| Crystal | Space group | Case | Theory | Remark | Result |
|---|---|---|---|---|---|
| PtAu₂(10-11) surface | P-3m1 | film thickness 11.6 Å | r2SCAN | - | average nearest-neighbor distance 2.768 Å; separation of the film's two opposite outermost atomic planes 10.86 Å; shortest interatomic distance 2.706 Å |
| Nb₄Ru₅Ir(100) surface | P-1 | film thickness 8.9 Å | r2SCAN | - | average nearest-neighbor distance 2.544 Å; separation of the film's two opposite outermost atomic planes 7.621 Å; shortest interatomic distance 2.414 Å |
| Rh3Si | I4/mcm | (101) surface, 6.5 Å film | r2SCAN | - | average nearest-neighbor distance 2.386 Å; separation of the film's two opposite outermost atomic planes 4.642 Å; shortest interatomic distance 2.334 Å |
| ordered Cd₀.₅Zn₀.₅Se(11-20) surface | R3m | film thickness 4.1 Å | r2SCAN | - | average nearest-neighbor distance 2.453 Å; separation of the film's two opposite outermost atomic planes 2.754 Å; shortest interatomic distance 2.371 Å |
| YbSn₃ | - | (111) slab, thickness ≈ 11 Å, Pb substituted for the outermost Sn | PBEsol | - | average nearest-neighbor distance 3.203 Å; vertical distance between the top and bottom atoms 8.244 Å; substituent–host NN distance in the slab 3.283 Å |
| Pb4Se3Te | P4/mmm | (110) surface, 15.5 Å film | HSE06 | - | average nearest-neighbor distance 2.972 Å; separation of the film's two opposite outermost atomic planes 12.93 Å; shortest interatomic distance 2.878 Å |
| MgAuCu₂(100) surface | I4/mmm | film thickness 3.9 Å | r2SCAN | - | average nearest-neighbor distance 2.552 Å; separation of the film's two opposite outermost atomic planes 2.447 Å; shortest interatomic distance 2.478 Å |
| CaMgCu(100) surface | Pbcm | film thickness 5.7 Å | PBEsol | - | average nearest-neighbor distance 2.794 Å; separation of the film's two opposite outermost atomic planes 3.799 Å; shortest interatomic distance 2.723 Å |
| Ti5S4 | I4/m | (110) surface, 6.6 Å film | r2SCAN | - | average nearest-neighbor distance 2.448 Å; separation of the film's two opposite outermost atomic planes 4.296 Å; shortest interatomic distance 2.422 Å |
| NaCaP(110) surface | F-43m | film thickness 14.2 Å | HSE06 | - | average nearest-neighbor distance 2.873 Å; separation of the film's two opposite outermost atomic planes 12.28 Å; shortest interatomic distance 2.796 Å |
| Ir₃InAl₂(110) surface | P4/mmm | film thickness 10.5 Å | r2SCAN | - | average nearest-neighbor distance 2.580 Å; separation of the film's two opposite outermost atomic planes 9.243 Å; shortest interatomic distance 2.496 Å |
| Rb₂K₂BeAs₂(11-20) surface | R-3m | film thickness 14.2 Å | HSE06 | - | average nearest-neighbor distance 2.809 Å; separation of the film's two opposite outermost atomic planes 11.77 Å; shortest interatomic distance 2.075 Å |
| TaFeGe(10-10) surface | P-62m | film thickness 16.1 Å | PBEsol | - | average nearest-neighbor distance 2.453 Å; separation of the film's two opposite outermost atomic planes 14.92 Å; shortest interatomic distance 2.303 Å |
| LaLu₂AlO₆(110) surface | Pmn2₁ | film thickness 9.3 Å | HSE06 | - | average nearest-neighbor distance 1.987 Å; separation of the film's two opposite outermost atomic planes 9.086 Å; shortest interatomic distance 1.808 Å |
| D019 WIr₃(10-10) surface | - | film thickness 19.0 Å | r2SCAN | - | average nearest-neighbor distance 2.688 Å; separation of the film's two opposite outermost atomic planes 17.26 Å; shortest interatomic distance 2.642 Å |
| Ba2TiMnSe6 | P-3m1 | (10-10) surface, 12.0 Å film | PBEsol | not the ground state | average nearest-neighbor distance 2.613 Å; separation of the film's two opposite outermost atomic planes 10.10 Å; shortest interatomic distance 2.436 Å |